DFT results

BrF5 (space group Cmc21) (at 3 GPa) was studied in rVV10 (remark: without LO-TO splitting), where its highest optical phonon frequency at Γ equals 627 1/cm. SnSTe (space group I2₁2₁2₁) (uniaxially strained by -3% along [100], zero transverse strain) was studied in SevenNet-l3i5+D3(BJ) (machine-learned potential) (remark: doubtful: it relaxed to a cell whose proportions differ from the given one's by over 8%; without LO-TO splitting), where its highest optical phonon frequency at Γ equals 294 1/cm. Within GGA-PBEsol, AgZnVO₄ (space group I4̄) (remark: without LO-TO splitting) is found to have a highest optical phonon frequency at Γ of 827 1/cm. Within SevenNet-l3i5+D3(BJ) (machine-learned potential), Hg₂Zn₃Se₄Te (space group R3m) (remark: without LO-TO splitting) is found to have a highest optical phonon frequency at Γ of 216 1/cm. Within LDA, titanium disulfide (TiS₂) (space group P6₃mc) (+2.4% biaxial strain in (0001), no Poisson relaxation) (remark: without LO-TO splitting) is found to have a highest optical phonon frequency at Γ of 381 1/cm. Within GGA-PBEsol, Mo₂CSi (space group P6₃/mmc) (remark: without LO-TO splitting) is found to have a highest optical phonon frequency at Γ of 610 1/cm. Within GGA-PBEsol, NiW₃B₄ (space group Cm) (shear strain of +3.6% between the [100] and [010] directions) (remark: without LO-TO splitting) is found to have a highest optical phonon frequency at Γ of 780 1/cm. CdZnTe2 (space group R3m) was studied in r²SCAN (remark: without LO-TO splitting), where its highest optical phonon frequency at Γ equals 185 1/cm.